Calculated properties

Compound	Symmetry	System	Method	Remark	Result
tetragonal BaPd<sub>2</sub>InAl(100)	P4/nmm	t<sub>film</sub> = 4.6 Å	WC	doubtful: it includes the strain energy of another functional's geometry	E<sub>surf</sub> 0.9 J/m2
hexagonal CaAg<sub>6</sub>Ga<sub>4</sub>	P-6m2	Cd substitutional on Ga (9-fold site), 1 in every 12 substituted	DFT-HSE06	-	N(E) within ~0.4 eV of E<sub>F</sub> 0.316 states/eV per atom
Tl4SSe	C2/m	-	DFT-r2SCAN	-	volume 33 Å³/atom
BiInSb<sub>2</sub>Te<sub>6</sub>	-	ultrathin sheet	DFT-PBEsol	doubtful	EA 4.8 eV
orthorhombic YPdGe<sub>2</sub>(001)	Cmcm	t<sub>film</sub> = 8.5 Å	DFT-r2SCAN	-	N(E) within ~0.2 eV of E<sub>F</sub> 0.445 states/eV per atom
monoclinic CsRb<sub>3</sub>RhO<sub>4</sub>	Cm	-	DFT-PBEsol	-	strong-absorption edge at α = 10 × 10⁴ cm⁻¹ 1.792 eV; R(589 nm) 32.58 %; refractive index at 589 nm 2.189; k (589 nm) 1.678; refractive index at 193 nm 1.587; k (193 nm) 1.293
YPt<sub>2</sub>Ga	-	slab cut parallel to the (10-10) plane, ca. 11 Å thick, in the ordered crystal's own setting, outermost Pt sites occupied by Au	WC	-	vacuum work function 3.4 eV
Fe3Co4	-	(001) film, about 10 Å thick ({100} on the underlying cubic axes), with Pd for the outermost Co	DFT (LDA)	-	N(E) within ~0.2 eV of E<sub>F</sub> 0.880 states/eV per atom; spin polarization around the Fermi energy -64.56 %; maximum local spin moment 2.846 μ_B
WPt3	Pmmn	-	PET-OMAD-S (machine-learned potential)	-	volume 15 Å³/atom
tetragonal NbPt	P4/mmm	Mn substitutional on Nb, 1 in every 16 substituted	DFT-PBEsol	-	N(E) within ~0.4 eV of E<sub>F</sub> 0.646 states/eV per atom; spin polarization around the Fermi energy 2.23 %; total spin moment per cell 2.293 μ_B; maximum local spin moment 2.760 μ_B
TaSnSe2	P63/mmc	(11-20) surface, 8.5 Å film	DFT-r2SCAN	-	vacuum work function 4.3 eV
tetragonal Au<sub>4</sub>Cu<sub>3</sub>(100)	I4/mmm	t<sub>film</sub> = 7.3 Å	WC	-	N(E) within ~0.2 eV of E<sub>F</sub> 0.292 states/eV per atom